Simulation summary

compound	system	theory	remark	result
substrate-free alpha-Ga₂O₃ film (R3̄c corundum) with (0001) orientation and 6 layers of cations	Miller indices referred to a 5.0 × 5.0 × 13.4 Å cell, 1 H₂O adsorbed per 22 Å² surface cell on each side	r2SCAN+rVV10	not checked against measurements	interlayer relaxation between cation layers 1 and 2 relative to the bulk (numbered from the surface, averaged over both faces) -7.2 %; interlayer relaxation between cation layers 2 and 3 relative to the bulk (numbered from the surface, averaged over both faces) 2.2 %; interlayer relaxation between cation layers 3 and 4 relative to the bulk (numbered from the surface, averaged over both faces) -0.4 %
m-Hf₀.₅Zr₀.₅O₂ (1̄11) slab in vacuum (P21/c, 4 cation layers)	interleaved Hf and Zr atomic planes, adsorbate-free	r2SCAN+rVV10	this method missed its lab check	interlayer relaxation between cation layers 1 and 2 relative to the bulk (numbered from the surface, averaged over both faces) 0.6 %; interlayer relaxation between cation layers 2 and 3 relative to the bulk (numbered from the surface, averaged over both faces) 0.2 %
a free-standing (100) film of 5 cation layers cut from tetragonal (P42/nmc) HfO2	indexed on a 3.6 × 3.6 × 5.2 Å cell, bare	r2SCAN+rVV10	this method missed its lab check	interlayer relaxation between cation layers 1 and 2 relative to the bulk (numbered from the surface, averaged over both faces) -24.2 %; interlayer relaxation between cation layers 2 and 3 relative to the bulk (numbered from the surface, averaged over both faces) 11.6 %
self-supporting (100)-cut sheet of tetragonal anatase (I41/amd) TiO₂ made up of 8 layers of cations	clean surface	r2SCAN+rVV10	this method missed its lab check	interlayer relaxation between cation layers 1 and 2 relative to the bulk (numbered from the surface, averaged over both faces) -14.5 %; interlayer relaxation between cation layers 2 and 3 relative to the bulk (numbered from the surface, averaged over both faces) 12.0 %; interlayer relaxation between cation layers 3 and 4 relative to the bulk (numbered from the surface, averaged over both faces) -8.5 %; interlayer relaxation between cation layers 4 and 5 relative to the bulk (numbered from the surface, averaged over both faces) 8.0 %
isolated slab with 4 metal-atom layers built from bulk P42/nmc ZrO₂ in the (110) orientation	Miller indices referred to a 3.6 × 3.6 × 5.2 Å cell, clean surface, symmetry-constrained	r2SCAN+rVV10	this method missed its lab check; keeps its phase only while its symmetry is held	interlayer relaxation between cation layers 1 and 2 relative to the bulk (numbered from the surface, averaged over both faces) 2.5 %; interlayer relaxation between cation layers 2 and 3 relative to the bulk (numbered from the surface, averaged over both faces) 1.6 %
isolated MgO(110) slab of 10 cation planes built from the B1 (Fm-3m) phase	+2% equibiaxial strain, adsorbate-free	r2SCAN+rVV10	this method missed its lab check	interlayer relaxation between cation layers 1 and 2 relative to the bulk (numbered from the surface, averaged over both faces) -15.0 %; interlayer relaxation between cation layers 2 and 3 relative to the bulk (numbered from the surface, averaged over both faces) 7.7 %; interlayer relaxation between cation layers 3 and 4 relative to the bulk (numbered from the surface, averaged over both faces) -3.0 %; interlayer relaxation between cation layers 4 and 5 relative to the bulk (numbered from the surface, averaged over both faces) 1.4 %; interlayer relaxation between cation layers 5 and 6 relative to the bulk (numbered from the surface, averaged over both faces) -1.1 %
free-standing (01-11) film of 6 cation layers cut from hexagonal (P-3m1) La2O3	indexed on a 3.9 × 3.9 × 6.1 Å cell, 2×1 cell, with 1 × (O replaced by 2 F) on each face per 55 Å² cell	r2SCAN+rVV10	not checked against measurements	interlayer relaxation between cation layers 1 and 2 relative to the bulk (numbered from the surface, averaged over both faces) -0.8 %; interlayer relaxation between cation layers 2 and 3 relative to the bulk (numbered from the surface, averaged over both faces) 1.7 %; interlayer relaxation between cation layers 3 and 4 relative to the bulk (numbered from the surface, averaged over both faces) -0.5 %
substrate-free alpha-Al₂O₃ film (R3̄c corundum) with (112̄0) orientation and 6 layers of cations	Miller indices referred to a 4.8 × 4.8 × 13.0 Å cell, 2 HF adsorbed per 36 Å² surface cell on each side	r2SCAN+rVV10	not checked against measurements	interlayer relaxation between cation layers 1 and 2 relative to the bulk (numbered from the surface, averaged over both faces) 0.5 %; interlayer relaxation between cation layers 2 and 3 relative to the bulk (numbered from the surface, averaged over both faces) 0.0 %; interlayer relaxation between cation layers 3 and 4 relative to the bulk (numbered from the surface, averaged over both faces) 0.0 %
a free-standing (0001) film of 10 cation layers cut from wurtzite (P63mc) GaN	2×2 cell, with 3 × (F⁻ added on the positive face and H⁺ added on the negative face) per 35 Å² cell	r2SCAN+rVV10	not checked against measurements	bulk-referenced out-of-plane strain between cation planes 1 and 2 (labeled from the face with positive bound polarization charge) -0.1 %; bulk-referenced out-of-plane strain between cation planes 2 and 3 (labeled from the face with positive bound polarization charge) 0.1 %; bulk-referenced out-of-plane strain between cation planes 3 and 4 (labeled from the face with positive bound polarization charge) 0.0 %; bulk-referenced out-of-plane strain between cation planes 4 and 5 (labeled from the face with positive bound polarization charge) 0.0 %; bulk-referenced out-of-plane strain between cation planes 5 and 6 (labeled from the face with positive bound polarization charge) 0.0 %; bulk-referenced out-of-plane strain between cation planes 6 and 7 (labeled from the face with positive bound polarization charge) -0.1 %
isolated slab of 5 cation layers cleaved from bulk Fm-3m fluorite CeO₂ parallel to (111)	H₂O adsorbed on both faces, 7 per 51 Å² on each	r2SCAN+rVV10	not checked against measurements	interlayer relaxation between cation layers 1 and 2 relative to the bulk (numbered from the surface, averaged over both faces) 0.2 %; interlayer relaxation between cation layers 2 and 3 relative to the bulk (numbered from the surface, averaged over both faces) 0.1 %
unsupported w-AlN(112̄0) film (P6_3mc, 10 cation layers)	H₂O adsorbed on both faces, 3 per 27 Å² on each	r2SCAN+rVV10	not checked against measurements	interlayer relaxation between cation layers 1 and 2 relative to the bulk (numbered from the surface, averaged over both faces) 52.8 %; interlayer relaxation between cation layers 2 and 3 relative to the bulk (numbered from the surface, averaged over both faces) 2.1 %; interlayer relaxation between cation layers 3 and 4 relative to the bulk (numbered from the surface, averaged over both faces) -1.1 %; interlayer relaxation between cation layers 4 and 5 relative to the bulk (numbered from the surface, averaged over both faces) 0.4 %; interlayer relaxation between cation layers 5 and 6 relative to the bulk (numbered from the surface, averaged over both faces) -0.4 %
freestanding SnO₂ thin film with (110) surfaces and 5 cation layers derived from the orthorhombic α-PbO₂-type structure (Pbcn)	indices in the a, b, c = 4.7, 5.7, 5.2 Å setting, adsorbate-free	r2SCAN+rVV10	this method missed its lab check	interlayer relaxation between cation layers 1 and 2 relative to the bulk (numbered from the surface, averaged over both faces) -0.5 %; interlayer relaxation between cation layers 2 and 3 relative to the bulk (numbered from the surface, averaged over both faces) -0.3 %